Simulation summary

Q: What does PBEsol+DMFT give for Y2RuSi (No. 123)?
A: The highest long-lived on-site d-electron moment in the paramagnetic (PM) phase is 0.098 Bohr magnetons, the maximum instantaneous local moment of a d shell is 1.473 Bohr magnetons and the mass enhancement m*/m is 1.104.

Task: estimate the PBEsol+DMFT result for Ti2NSb (No. 194).
Answer: highest long-lived on-site d-electron moment in the paramagnetic (PM) phase 0.108 Bohr magnetons, maximum instantaneous local moment of a d shell 1.572 Bohr magnetons and mass enhancement m*/m 1.163

Task: estimate the PBEsol+DMFT result for MnTe (No. 186) (lattice fixed to that of CdTe).
Answer: highest long-lived on-site d-electron moment in the paramagnetic (PM) phase 4.854 Bohr magnetons and maximum instantaneous local moment of a d shell 4.869 Bohr magnetons

Task: estimate the PBEsol+DMFT result for TiNb4AlC2 (No. 187).
Answer: highest long-lived on-site d-electron moment in the paramagnetic (PM) phase 0.320 Bohr magnetons, maximum instantaneous local moment of a d shell 1.696 Bohr magnetons and mass enhancement m*/m 1.160

Q: What does PBEsol+DMFT give for CoBi2O6 (No. 162)?
A: The highest long-lived on-site d-electron moment in the paramagnetic (PM) phase is 2.824 Bohr magnetons and the maximum instantaneous local moment of a d shell is 2.866 Bohr magnetons.

Q: What does PBEsol+DMFT give for LaCr2Si2C (No. 123) ([001] axis strained uniaxially by +1%)?
A: The highest long-lived on-site d-electron moment in the paramagnetic (PM) phase is 0.639 Bohr magnetons, the maximum instantaneous local moment of a d shell is 1.995 Bohr magnetons and the mass enhancement m*/m is 1.653.

Q: What does PBEsol+DMFT give for Co2SnGe2 (No. 164)?
A: The highest long-lived on-site d-electron moment in the paramagnetic (PM) phase is 0.135 Bohr magnetons, the maximum instantaneous local moment of a d shell is 1.346 Bohr magnetons and the mass enhancement m*/m is 1.300.

Q: What does PBEsol+DMFT give for Ta3PdZn2 (No. 123)?
A: The highest long-lived on-site d-electron moment in the paramagnetic (PM) phase is 0.016 Bohr magnetons, the maximum instantaneous local moment of a d shell is 0.849 Bohr magnetons and the mass enhancement m*/m is 1.007.

Q: What does PBEsol+DMFT give for Ti2Ni (No. 140)?
A: The highest long-lived on-site d-electron moment in the paramagnetic (PM) phase is 0.247 Bohr magnetons, the maximum instantaneous local moment of a d shell is 1.675 Bohr magnetons and the mass enhancement m*/m is 1.246.

Task: estimate the PBEsol+DMFT result for Fe5MoGe2 (No. 115).
Answer: highest long-lived on-site d-electron moment in the paramagnetic (PM) phase 1.748 Bohr magnetons and maximum instantaneous local moment of a d shell 2.335 Bohr magnetons

Task: estimate the PBEsol+DMFT result for LaCoNiAs2 (No. 119) (ε = -3% along [001], all other strain components zero).
Answer: highest long-lived on-site d-electron moment in the paramagnetic (PM) phase 0.424 Bohr magnetons, maximum instantaneous local moment of a d shell 1.405 Bohr magnetons and mass enhancement m*/m 1.540

Task: estimate the PBEsol+DMFT result for RuCoPbO6 (No. 149) (under 6 GPa).
Answer: highest long-lived on-site d-electron moment in the paramagnetic (PM) phase 2.283 Bohr magnetons and maximum instantaneous local moment of a d shell 2.625 Bohr magnetons

Task: estimate the PBEsol+DMFT result for Cu3Au-type MnNi3 (-0.8% biaxial strain parallel to (001)).
Answer: highest long-lived on-site d-electron moment in the paramagnetic (PM) phase 3.418 Bohr magnetons and maximum instantaneous local moment of a d shell 3.604 Bohr magnetons

Task: estimate the PBEsol+DMFT result for V3Co (No. 223).
Answer: highest long-lived on-site d-electron moment in the paramagnetic (PM) phase 0.148 Bohr magnetons, maximum instantaneous local moment of a d shell 1.871 Bohr magnetons and mass enhancement m*/m 1.315

Task: estimate the PBEsol+DMFT result for CaTi2Au3 (No. 123).
Answer: highest long-lived on-site d-electron moment in the paramagnetic (PM) phase 0.569 Bohr magnetons, maximum instantaneous local moment of a d shell 1.743 Bohr magnetons and mass enhancement m*/m 1.432

Task: estimate the PBEsol+DMFT result for FeCo2Ga (Fm-3m) (+0.75% uniaxial strain along [111]).
Answer: highest long-lived on-site d-electron moment in the paramagnetic (PM) phase 2.605 Bohr magnetons and maximum instantaneous local moment of a d shell 2.805 Bohr magnetons

Task: estimate the PBEsol+DMFT result for PdSnF6 (R-3) (+0.75% biaxial strain in the (0001) plane).
Answer: highest long-lived on-site d-electron moment in the paramagnetic (PM) phase 1.848 Bohr magnetons and maximum instantaneous local moment of a d shell 1.886 Bohr magnetons

Q: What does PBEsol+DMFT give for Co2HfSi2 (No. 139) (-3% biaxial strain parallel to (100))?
A: The highest long-lived on-site d-electron moment in the paramagnetic (PM) phase is 0.126 Bohr magnetons, the maximum instantaneous local moment of a d shell is 1.334 Bohr magnetons and the mass enhancement m*/m is 1.247.

Q: What does PBEsol+DMFT give for HfTiGe2O8 (No. 82) (lattice fixed to that of HfZrGe2O8)?
A: The highest long-lived on-site d-electron moment in the paramagnetic (PM) phase is 0.029 Bohr magnetons and the maximum instantaneous local moment of a d shell is 1.143 Bohr magnetons.

Task: estimate the PBEsol+DMFT result for HfTiSe2Te2 (Pm) (+0.5% biaxial strain in the (100) plane).
Answer: highest long-lived on-site d-electron moment in the paramagnetic (PM) phase 0.118 Bohr magnetons, maximum instantaneous local moment of a d shell 1.497 Bohr magnetons and mass enhancement m*/m 1.125

Task: estimate the PBEsol+DMFT result for TiIr2In (I4/mmm).
Answer: highest long-lived on-site d-electron moment in the paramagnetic (PM) phase 0.060 Bohr magnetons, maximum instantaneous local moment of a d shell 1.512 Bohr magnetons and mass enhancement m*/m 1.053

Q: What does PBEsol+DMFT give for RuCoAl (No. 63)?
A: The highest long-lived on-site d-electron moment in the paramagnetic (PM) phase is 1.139 Bohr magnetons, the maximum instantaneous local moment of a d shell is 1.720 Bohr magnetons and the mass enhancement m*/m is 2.580.

Q: What does PBEsol+DMFT give for NiCoO2 (No. 166)?
A: The highest long-lived on-site d-electron moment in the paramagnetic (PM) phase is 0.519 Bohr magnetons, the maximum instantaneous local moment of a d shell is 1.088 Bohr magnetons and the mass enhancement m*/m is 2.833.

Task: estimate the PBEsol+DMFT result for Mg2RuIn3 (No. 166).
Answer: highest long-lived on-site d-electron moment in the paramagnetic (PM) phase 0.126 Bohr magnetons, maximum instantaneous local moment of a d shell 1.413 Bohr magnetons and mass enhancement m*/m 1.119

Task: estimate the PBEsol+DMFT result for ZrRhBi (F-43m).
Answer: highest long-lived on-site d-electron moment in the paramagnetic (PM) phase 0.033 Bohr magnetons and maximum instantaneous local moment of a d shell 1.162 Bohr magnetons

Q: What does PBEsol+DMFT give for CaCuO2 (P4/mmm) (-0.75% uniaxial strain along [110])?
A: The highest long-lived on-site d-electron moment in the paramagnetic (PM) phase is 0.230 Bohr magnetons, the maximum instantaneous local moment of a d shell is 0.792 Bohr magnetons and the mass enhancement m*/m is 2.047.

Q: What does PBEsol+DMFT give for Ta3Cr (No. 223) (lattice fixed to that of Mo3Cr)?
A: The highest long-lived on-site d-electron moment in the paramagnetic (PM) phase is 0.738 Bohr magnetons, the maximum instantaneous local moment of a d shell is 2.117 Bohr magnetons and the mass enhancement m*/m is 1.392.

Task: estimate the PBEsol+DMFT result for In2MnHgF6 (Fm-3m).
Answer: highest long-lived on-site d-electron moment in the paramagnetic (PM) phase 2.985 Bohr magnetons and maximum instantaneous local moment of a d shell 3.097 Bohr magnetons

Q: What does PBEsol+DMFT give for W3Ti (No. 123)?
A: The highest long-lived on-site d-electron moment in the paramagnetic (PM) phase is 0.084 Bohr magnetons, the maximum instantaneous local moment of a d shell is 1.588 Bohr magnetons and the mass enhancement m*/m is 1.042.

Task: estimate the PBEsol+DMFT result for MgTaRh2 (No. 225).
Answer: highest long-lived on-site d-electron moment in the paramagnetic (PM) phase 0.081 Bohr magnetons, maximum instantaneous local moment of a d shell 1.172 Bohr magnetons and mass enhancement m*/m 1.082

Task: estimate the PBEsol+DMFT result for MgFeO4 (No. 30).
Answer: highest long-lived on-site d-electron moment in the paramagnetic (PM) phase 2.029 Bohr magnetons and maximum instantaneous local moment of a d shell 2.549 Bohr magnetons

Q: What does PBEsol+DMFT give for MoCuPt (No. 107)?
A: The highest long-lived on-site d-electron moment in the paramagnetic (PM) phase is 0.084 Bohr magnetons, the maximum instantaneous local moment of a d shell is 1.780 Bohr magnetons and the mass enhancement m*/m is 1.079.